Simulation summary

formula & symmetry & system & method & remark & cleavage energy [J/m²] \\
\hline
monoclinic HfTaS2Se2 & Cm, #8 & 2D sheet, 2 ML & rVV10 & - & 0.46 \\
PtPdTe3Se & P3m1 & sheet, 1 layer & r2SCAN+D3(BJ) & - & 0.82 \\
TiS2I2 & C2/m & sheet, 2 layers & r2SCAN+D3(BJ) & - & 0.23 \\
rhombohedral Sr2TeBr2 & R-3m, #166 & 2D sheet, 2 ML & rVV10 & - & 0.22 \\
hexagonal NbS2 & P-6m2, #187 & 2D sheet, 2 ML & LDA & - & 0.28 \\
Zr3TaSe7Te & Cm & sheet, 1 layer & rVV10 & - & 0.41 \\
trigonal Ni2Al2Se5 & P-3m1, #164 & 2D sheet, 2 ML & rVV10 & not the ground state; doubtful & 0.33 \\
tetragonal LiO2Cl & P42/ncm, #138 & 2D sheet, 1-layer & HSE06+D3 & - & 0.24 \\
Sn2PtSe6 & P-31m & sheet, 4 layers & r2SCAN+rVV10 & - & 0.29 \\
orthorhombic PtS2 & Pbca, #61 & 2D sheet, 1-layer & r2SCAN+rVV10 & - & 0.37 \\
monoclinic Sn2GeSe6 & C2/m, #12 & 2D sheet, 1-layer & r2SCAN+D3(BJ) & - & 0.30 \\
monoclinic HfSn3S5Se3 & Pm, #6 & 2D sheet, 1-layer & r2SCAN+D3(BJ) & - & 0.29 \\
monoclinic SnSSe & C2/m, #12 & 2D sheet, 1-layer & SevenNet-l3i5+D3(BJ) (machine-learned potential) & - & 0.34 \\
monoclinic Mo2S2SeTe & Pm, #6 & 2D sheet, 1-layer & rVV10 & - & 0.46 \\
MgBi2Te4 & R-3m & sheet, 1 layer & rVV10 & - & 0.42 \\
monoclinic Hf3ZrTiSe10 & Cm, #8 & 2D sheet, 2 ML & r2SCAN+D3(BJ) & - & 0.37 \\
monoclinic TiSbSe4 & C2/m, #12 & 2D sheet, 2 ML & r2SCAN+D3(BJ) & doubtful & 0.33 \\
Zr2PS2 & R-3m & sheet, 2 layers & LDA & - & 0.30 \\
B7N4P3 & Cm & sheet, 1 layer & HSE06+D3 & - & 0.26 \\
orthorhombic ordered W0.5Mo0.5S2 & Cmm2, #35 & 2D sheet, 4 ML & rVV10 & - & 0.46 \\
rhombohedral ordered Hf0.75Ti0.25S2 & R-3m, #166 & 2D sheet, 3 ML & HSE06+D3 & - & 0.25 \\
hexagonal ZrSe2 & P63mc, #186 & 2D sheet, 2 ML & LDA & - & 0.20 \\
orthorhombic YSI & Pmmn, #59 & 2D sheet, 2 ML & HSE06+D3 & - & 0.13 \\
monoclinic In3Ga3STe5 & Cm, #8 & 2D sheet, 2 ML & rVV10 & - & 0.34 \\